Simulation summary

| crystal | space group | system | method | remark | result |
|---|---|---|---|---|---|
| orthorhombic perovskite bismuth indate(0 1 0) | Pna2₁, orthorhombic | 5.6 Å thick | DFT (r2SCAN) | - | ionization potential 5.44 eV |
| silver tricyanomethanide | Ima2, orthorhombic | Ge-for-N substitution (GeN) (site 1 of 2), site fraction 1/12 | r²SCAN+D3(BJ) | - | lattice constant a 8.583 Å; lattice constant c 5.864 Å; mean distance from the doped site to its nearest neighbour 1.744 Å; change in volume per atom 3.111 % |
| strontium orthostannate | P4₂/ncm, tetragonal | Ag-for-Sr substitution (AgSr), site fraction 1/8 | r²SCAN+D3(BJ)-ATM | - | net spin moment of the cell 1 μB; largest spin moment on one atom 0.312 μB |
| N1 Na6 Np2 O7 | Cm, monoclinic | middle impurity pair | MACE-MPA-0+D3(BJ) (machine-learned potential) | - | interaction energy of the pair (negative for attraction) 0.036 eV |
| B2 VRu | - | In-for-vanadium substitution (In(V)), doped with 25% indium | hybrid DFT (HSE06) | - | density of states within about 0.4 eV of the Fermi level 0.354 states/eV per atom; spin polarisation near the Fermi level 66.58 %; net spin moment of the cell 2.09 μB; largest spin moment on one atom 1.344 μB |
| Ag1 Hf1 Ta1(0 0 1) | P4/nmm, tetragonal | 9.6 Å thick | hybrid DFT (HSE06) | - | work function 4.28 eV |
| C6 Mo1 Si5 | P3m1, trigonal | neutral vacancy on the Si sublattice (VSi) (site 3 of 5), 48-atom cell, chemical potentials of the pure elements | DFT (r2SCAN) | - | formation energy 7.08 eV |
| Ag3 Cu1(112̄0) | R3̄m, rhombohedral | 7.0 Å thick | MACE-MPA-0 (machine-learned potential) | - | surface energy 0.86 J/m2 |
| HfZrAsP | P63mc | Ti substituting for Zr, 1 in 8 | DFT-PBEsol | - | density of states within about 0.4 eV of the Fermi level 0.270 states/eV per atom |
| silicon dioxide | I4̄2d, tetragonal | Ga-for-Si substitution (GaSi), site fraction 1/16 | DFT (r2SCAN) | - | net spin moment of the cell 1 μB; largest spin moment on one atom 0.127 μB |
| Al2 Ga1 In1 N4 | C2/m, monoclinic | - | DFT (r2SCAN) | - | shortest distance between two atoms 2.009 Å |
| Fe2 Ga2 S5 | P6₃/mmc, hexagonal | ultrathin sheet, 1 layer thick | DFT (LDA) | not the ground state | work function 4.28 eV |
| Ba1 Si2 Zn2(1 0 0) | I4/mmm, tetragonal | 6.7 Å thick | DFT-PBEsol | - | surface energy 0.94 J/m2 |
| Bi2 Fe1 In1 O6 | R3, rhombohedral | - | DFT-PBEsol | - | largest spin moment on one atom 3.920 μB |
| Ca2Ag | Pnma | - | r²SCAN+SOC | - | density of states within about 0.4 eV of the Fermi level 0.742 states/eV per atom |
| Ru3 Ta1 | P6₃/mmc, hexagonal | neutral vacancy on the Ta sublattice (VTa), 24-atom simulation cell | DFT-PBEsol | - | density of states within about 0.4 eV of the Fermi level 1.132 states/eV per atom |
| Ge1 Pt1 Sn1 | F4̄3m, cubic | - | PET-MAD-S 1.6 (machine-learned potential) | - | lowest optical phonon at the zone centre (negative if imaginary) 135.6 cm⁻¹ |
| Au1 Cu1 In2 Sn4 | P2/m, monoclinic | - | WC | - | density of states within about 0.4 eV of the Fermi level 0.438 states/eV per atom |
| Zr4SiC2P | P-6m2 | (11-20) surface, 6.7 Å film | r²SCAN+SOC | doubtful: it includes the strain energy of another functional's geometry | surface energy 2.00 J/m2 |
| BeH2 | I-42d | (110) surface, 11.1 Å film | PBEsol+D3 | - | calculated band gap 3.38 eV |
| As1 Au1 Sr1(1 1 0) | I4₁md, tetragonal | 6.2 Å thick | hybrid DFT (HSE06) | - | ionization potential 3.93 eV |
| 2H-molybdenum diselenide | - | Co-for-Mo substitution (CoMo), site fraction 1/8 | PBEsol+DMFT | - | largest lasting moment of a d shell in the paramagnet 0.529 μB; largest instantaneous moment of a d shell 1.780 μB |
| Al4 As4 Ga1 P1 | Cm, monoclinic | - | DFT (r2SCAN) | - | formation energy -0.61 eV/atom |
| Ba3 Ge2 In2(0 1 0) | Immm, orthorhombic | 10.1 Å thick | hybrid DFT (HSE06) | - | calculated band gap 0.00 eV |